r²SCAN run on MgPt2Zn2 (space group P4/mbm) finished: bare plasma frequency ωpl = 5.84 eV, √⟨v_F²⟩ = 9.60 ×10⁵ m/s, electrical resistivity times electron MFP = 14.5 ×10⁻¹⁶ Ω m², minimum unscreened plasma frequency = 5.08 eV, largest principal plasma frequency = 6.19 eV, ρλ product along the best axis = 13.3 ×10⁻¹⁶ Ω m²